{"formula": "bare Pt(111) surface", "case": "ordered monolayer of the phosphonic acid C11H25O4P (R-PO(OH)2 → RPO3H* + ½ H2, R = 11-hydroxyundecyl), coverage 4.28 molecules nm⁻², 2 per surface cell", "xc": "optB88-vdW on rev-vdW-DF2 geometries", "remark": "not checked against measurements", "energy of reaction per attached molecule starting from the unfunctionalised substrate and the gas (negative if downhill) [eV]": -2.23}
{"formula": "H-Ge(100) surface (2×1, 1 H on each dimer atom)", "case": "etch step (*Ge)2GeH2 + H(g) → (*Ge)GeH3 + *Ge• (H• breaking the Ge-Ge back bond; once the site has reacted with 1 H2), supercell cross-section 1.28 nm²", "xc": "HSE06-D3(BJ)//r2SCAN+rVV10", "remark": "not checked against measurements", "ΔE (separated reactants → product) [eV]": -1.00}
{"formula": "H/Si(001)-(2×1)", "case": "reaction SiCl4(g) + H* → SiCl3* + HCl(g) (exchange with a surface group; the two bonds swap partners) at a surface Si atom, periodic surface cell, 2.36 nm²", "xc": "transition-state theory on HSE06-D3(BJ)//r2SCAN+rVV10", "remark": "not checked against measurements; another reaction may be faster", "log rate (base 10, s⁻¹ per free site) with the gas at 1 Torr as the initial state, at 400 °C": -9.4, "log rate (base 10, s⁻¹ per free site) with the gas at 1 Torr as the initial state, at 600 °C": -6.6, "log rate (base 10, s⁻¹ per free site) with the gas at 1 Torr as the initial state, at 800 °C": -4.8, "log rate (base 10, s⁻¹ per free site) with the gas at 1 Torr as the initial state, at 1000 °C": -3.5, "log10 of the surface reaction rate constant in s⁻¹, starting from the adsorbed state, at 400 °C": -1.6, "log10 of the surface reaction rate constant in s⁻¹, starting from the adsorbed state, at 600 °C": 1.8}
{"formula": "monoclinic HfO2", "sg": "P21/c", "case": "In on Hf's site next to interstitial Li, charge 0", "xc": "r2SCAN meta-GGA", "remark": "such values missed their lab check", "initial-state chemical shift of the oxygen 1s binding energy for one atom 3.0 Å from the centre of the defect, referenced to the perfect lattice [eV]": 0.04, "initial-state chemical shift of the oxygen 1s binding energy for one atom 3.2 Å from the centre of the defect, referenced to the perfect lattice [eV]": -0.10, "initial-state chemical shift of the oxygen 1s binding energy for one atom 3.6 Å from the centre of the defect, referenced to the perfect lattice [eV]": 0.00, "initial-state chemical shift of the oxygen 1s binding energy for one atom 5.4 Å from the centre of the defect, referenced to the perfect lattice [eV]": 0.15, "initial-state chemical shift of the oxygen 1s binding energy for one atom 5.7 Å from the centre of the defect, referenced to the perfect lattice [eV]": 0.11}
{"formula": "alpha-quartz SiO2", "sg": "P3221", "case": "vacancy of Si next to interstitial H, net spin 0 μB at charge -1 and 1 μB at charge -2", "xc": "r2SCAN meta-GGA", "remark": "a lower electronic state was found; one charge is never the lowest (negative U); such values missed their lab check", "Franck–Condon shift dFC in charge state -1, from the geometry of charge state -2 [eV]": 2.14}
{"formula": "the aqueous cleavage of the Si-C bond of Si(CH3)(OH)2-CH3 (a cluster model of a low-k organosilicate) by HF2⁻", "case": "3 further explicit waters, etchant at 1 mol/L, associative path", "xc": "LC-ωPBE-D3(BJ)/SMD//B3LYP-D4", "remark": "this method missed its lab check", "ΔG‡(25 °C, largest rise from reactants or any earlier minimum) [kJ/mol]": 166.8, "log10(k_Eyring/s⁻¹) per bond at 25 °C with 1 mol/L etchant": -16.4}
{"formula": "Mo3Al", "sg": "Pm-3n, no. 223", "case": "vanadium at the aluminum position, Δμi ≤ 0 and vacancy E_f ≥ 0 as the only bounds on the rich limits, no limits from other compounds", "xc": "optB86b-vdW on r2SCAN geometries", "remark": "not checked against measurements", "heat of solution of bulk vanadium at the Mo-rich limit [eV]": 0.21, "heat of solution of bulk vanadium at the Al-rich limit [eV]": 1.12}
{"formula": "amorphous oxide with a metal composition of In:Ga:Zn = 2:1:2", "case": "O atom (bonded to 4 Zn; to 1 Ga and 3 Zn without the defect; 3.79 Å from the defect) at interstitial H (charge +1; as a hydroxyl; nearest metals Zn at 2.5 Å, Zn at 2.6 Å, In at 2.8 Å, In at 2.8 Å and In at 3.2 Å)", "xc": "HSE06 on r2SCAN geometries", "remark": "such values missed their lab check; a learned potential made the glass; includes a lasting rearrangement of the glass", "¹⁷O quadrupolar coupling constant C_Q [MHz]": 1.79}
{"formula": "zinc-blende boron nitride", "case": "Si_B–O_N center, charge 0, atom: B with 3 N at 1.53 to 1.75 Å and 1 Si at 2.05 Å, 2.1 Å from the defect", "xc": "r2SCAN ΔSCF", "remark": "such values missed their lab check, which had only other elements", "B 1s XPS chemical shift relative to the defect-free host [eV]": -2.06, "B 1s initial-state CLS vs. defect-free bulk [eV]": -1.47, "final-state term of the B 1s CLS (referenced to the defect-free bulk) [eV]": -0.59}
{"formula": "added carbon atom in amorphous Ta75Si25", "case": "ensemble average over cells, tunneling effects ignored", "xc": "PBEsol + harmonic transition-state theory on rescaled r2SCAN geometries and vibrations", "remark": "not checked against measurements; the glass itself settled at a site, which makes this unsure; a most stable site has a host atom moved to another place, and a lower one may have been missed; for H in metallic glasses such barriers are mostly above the measured ones; a learned potential made the glass; may be off by several orders of magnitude", "log10 diff. coeff. (m²/s) at 25 °C": -50.0, "log10 diff. coeff. (m²/s) at 100 °C": -41.2, "log10 diff. coeff. (m²/s) at 400 °C": -25.7}
{"formula": "chd* → cyclo[CH2CHCHCHCHCH]* + H* over rhodium (111) precovered with 7.9 CO adsorbates per nm²", "case": "1.01 nm² cell, chd: 1,3-cyclohexadiene", "xc": "r2SCAN+rVV10//rev-vdW-DF2", "remark": "the same calculation in rev-vdW-DF2 missed its lab check on clean surfaces' barriers; any barrier to entering the layer is left out; the slab's lower magnetic state isn't used", "apparent activation energy relative to the gas-phase reactant [eV]": -2.09}
{"formula": "m-phase HfO2(001) on an amorphous SiO2 layer", "case": "Si atom (bonded to 3 O at 1.60 to 1.63 Å and 1 N at 1.80 Å; bonded to the added N; 1.3 Å into the amorphous SiO2 from the interface) at an O vacancy with added N (charge +2; spin moment 1 μB; 0.3 Å into the amorphous SiO2 from the interface) in a stack", "xc": "HSE06 ΔSCF", "remark": "atoms' shifts narrowly missed their lab check; one small model of the interface; the mean of any spin-split line; includes a wider rearrangement of the stack; atoms move off their sites; the frozen core made Si's shifts 12% too large in test molecules", "XPS binding-energy shift of Si 2p from the same atom's defect-free value [eV]": 0.70}
{"formula": "amorphous Ga-Zn-O with Ga:Zn = 1:2", "case": "Ga atom (neighbours O at 1.83, 1.84, 1.87 and 1.89 Å; nearest metal Zn at 3.08 Å; 1.97 Å from the defect) at an O vacancy (charge +2; the missing O was bonded to 1 Ga and 2 Zn; nearest metals Zn at 2.0 Å, Ga at 2.0 Å, Zn at 2.2 Å, Ga at 3.2 Å and Zn at 3.2 Å)", "xc": "r2SCAN meta-GGA", "remark": "not checked against measurements; a learned potential made the glass; includes a lasting rearrangement of the glass; without the cell's charged background, about 0.2 eV higher per unit of positive charge; with the core hole its sign may differ", "initial-state contribution to the Ga 1s binding energy shift from the average over Ga atoms in the defect-free film [eV]": 0.26, "initial-state contribution to the Ga 1s binding energy shift, referenced to the same atom with no defect present [eV]": 0.43}
{"formula": "θ-alumina", "sg": "C2/m, no. 12", "case": "N_O–N_O center, most favourable atomic arrangement for each defect charge", "xc": "DD-r2SCAN", "remark": "not checked against measurements", "lowest eigenvalue of the elastic dipole tensor in charge state +2, with the Fermi level at the VBM (positive for lattice expansion) [eV]": -1.0, "second-largest principal value of the elastic dipole tensor Pij at q = +2 with the Fermi level at the valence band edge (positive sign for expansion) [eV]": 13.9, "largest principal value of the elastic dipole tensor in charge state +2 with the Fermi level at the VBM (positive for lattice expansion) [eV]": 18.5}
{"formula": "hydroxylated h-La2O3(0001) (10.0 OH nm⁻²)", "case": "band of the bend of OH bonded to three La (mixed with the bend of OH bonded to Hf and two La; the 2nd highest in wavenumber of 3 such; 2 modes per cell) at the reacting site after the step O-H* + HfCl4 → O-HfCl3* + HCl, supercell cross-section 1.2 nm²", "xc": "r2SCAN+rVV10", "remark": "such values missed their lab check in r2SCAN+rVV10; one of several forms of this termination; the product may have lower forms", "intensity-weighted band centre (harmonic) [cm⁻¹]": 628, "harmonic wavenumber ν̃ of the deuterated analogue (D instead of H) [cm⁻¹]": 467}
{"formula": "aqueous Si-O scission with the H3PO4/H3O⁺ pair as the etchant (Si(OSiH3)3-OH cluster for SiO2)", "case": "extra explicit H2O: 3, etchant: 1 mol/L, preassociated, mechanism: associative", "xc": "ωB97M-V/SMD//B3LYP-D4", "remark": "this method missed its lab check", "Gibbs free energy of association of the separated reactants into the reactant complex at 25 °C [kJ/mol]": 32.5, "activation free energy ΔG‡ from the isolated reactants to TS1 at 25 °C (H transfer with formation of the Si-O bond) [kJ/mol]": 67.6, "ΔG of the adduct intermediate with respect to the separate reactants at 25 °C [kJ/mol]": 63.2, "G(product complex) − G(separated reactants) at 25 °C [kJ/mol]": 18.7}
{"formula": "CHCHCHCHCH* dissociation into CHCHCH* and C2H2* on the Co/Si-terminated CoSi2(110) surface", "xc": "r2SCAN+rVV10//rev-vdW-DF2", "remark": "the same calculation in rev-vdW-DF2 missed its lab check", "reaction barrier measured from the adsorbed reactant [eV]": 0.75}
{"formula": "a 3-atom Zn cluster on TiN(111), with a full layer of F in the places of the next N", "case": "lowest form found, unreacted with the surface", "xc": "RPBE", "remark": "the same calculation in r2SCAN+rVV10 missed its lab check; an idealized termination", "binding energy per atom relative to isolated adatoms (positive = bound) [eV]": 0.01, "detachment energy of one atom to an isolated adatom [eV]": 0.05, "energy per atom above the bulk-metal reference [eV]": 0.70, "average energy per atom needed to remove all atoms of the cluster from the surface to vacuum as free atoms [eV]": 0.04}
{"formula": "Ir(111), with a quarter layer of O in fcc hollows (2×2)", "case": "band of the umbrella of CH3 bonded to Pt (the higher in wavenumber of 2 such; one mode per cell) at the reacting site after the step Pt(MeCp)Me3 → C9H15Pt* + H* (Pt(MeCp)Me3 dissociates at a C-H bond of the ring's methyl), 1.0 nm² cell", "xc": "r2SCAN+rVV10", "remark": "such values missed their lab check in r2SCAN+rVV10; the product may have lower forms", "wave number (harmonic) [cm⁻¹]": 1278, "harmonic wavenumber ν̃ of the deuterated analogue (D instead of H) [cm⁻¹]": 978}
{"formula": "Ag adatom on bare GaAs(110)", "xc": "transition-state theory on PBEsol with r2SCAN+rVV10's prefactor", "remark": "the same calculation in r2SCAN+rVV10 missed its lab check on barriers; the prefactor is assumed, and may be tenfold off; only a scale, as the barrier is under 3 kT", "hopping rate per path in the easiest direction at 100 °C [s⁻¹]": 8.3e+10, "hopping rate per path in the easiest direction at 250 °C [s⁻¹]": 1.8e+11, "hopping rate per path in the easiest direction at 400 °C [s⁻¹]": 2.8e+11}
{"formula": "transition state for the gas-phase abstraction reaction Nb(CH3)3Cl2 + CH3 → Nb(CH2)(CH3)2Cl2 + CH4", "case": "via the spin-doublet route", "xc": "ωB97X-D3(BJ)", "absolute frequency of the imaginary mode [cm⁻¹]": 1522, "sum of Hirshfeld atomic charges Σq over the fragment from reactant 1 [e]": -0.04, "sum of atomic spin populations over the first reactant": 0.46}
{"formula": "amorphous Ga-Zn-O with Ga:Zn = 1:1", "case": "O atom (bonded to 2 Ga and 1 Zn; 3.94 Å from the defect) at interstitial H (charge +1; as a hydroxyl; nearest metals Zn at 2.2 Å, Ga at 2.3 Å, Zn at 2.4 Å, Zn at 2.6 Å and Ga at 2.6 Å)", "xc": "r2SCAN meta-GGA", "remark": "such values missed their lab check; a learned potential made the glass", "¹⁷O quadrupolar coupling constant C_Q [MHz]": 4.61, "asymmetry parameter η of the electric field gradient tensor": 0.15}
{"formula": "a 3-atom Sb cluster on bare ZrN(100)", "case": "lowest form found, unreacted with the surface", "xc": "RPBE", "remark": "the same calculation in r2SCAN+rVV10 missed its lab check; the program warned about an electronic state", "detachment energy of one atom to an isolated adatom [eV]": 0.31}
{"formula": "MgZnO2:Sb (space group Pmc2₁) with Sb substituting 12.5% of Mg, [Sb_Mg] = 2.6×10²¹ cm⁻³", "case": "chemically ordered alloy, supercell of neutral dopants, lattice constants from undoped r2SCAN, m dopant site, SOC not included", "xc": "LAK on r2SCAN geometries", "remark": "not checked against measurements; the host is distorted throughout the cell; another form is close in energy, and other methods may prefer it", "ΔEV on doping (host-core aligned) [eV]": -0.037, "VBM spectral weight [%]": 78, "atom-projected weight of Sb at the valence band edge EV [%]": 0.2, "VBM exchange splitting ΔEex (minority − majority) [eV]": 0.032}